First-principles data

hydroxylated α-Al₂O₃(0001) (15.3 bridging OH nm⁻²), reaction O-H* + WCl6 → O-WCl5* + HCl (first ligand exchange), 1.37 nm² supercell; RPBE//r2SCAN+rVV10 (remark: r2SCAN+rVV10 missed its lab check on barriers; a higher saddle may lie on the way; other bonds change too; the saddle covers only a later part of the step); overall barrier (largest rise from any state to a later one, desorption included): 0.88 eV
C out-diffusion at Si-terminated ZrSi₂(021), axes c < a < b, 1.6 C atoms/nm², from its most stable site 2.58 to 5.16 Å deep to that up to 2.58 Å deep; RPBE on rescaled rev-vdW-DF2 geometries (remark: not checked against measurements); overall barrier (without zero-point energy): 0.84 eV
α-cristobalite SiO₂(101) at a hydroxyl coverage of 4.9 nm⁻² (one OH per silanol Si), reaction O-AlMe(OiPr)* + OH → O-Al(OiPr)(CH2)* + H2O (hydrogen abstraction by a radical; following O-H* + AlMe2(OiPr) → O-AlMe(OiPr)* + CH4; the grafted Al is bonded to one O and one OH of the surface), 1.63 nm² supercell; rev-vdW-DF2//r2SCAN+rVV10 (remark: not checked against measurements; no saddle was found); overall barrier (largest rise from any state to a later one, desorption included): 0.90 eV
α-AlF₃(011̄2) at the pentacoordinated surface site, ligand transfer F* + SiCl(CH3)3 → Cl* + SiF(CH3)3, which hands Cl to a top Al atom (originally bonded to 5 F), 1.92 nm² surface cell; r2SCAN+rVV10 (remark: this method missed its lab check on barriers; a more strongly bound state lies off this path; the ligand ends on another atom); overall barrier (largest rise from any state to a later one, desorption included): 1.16 eV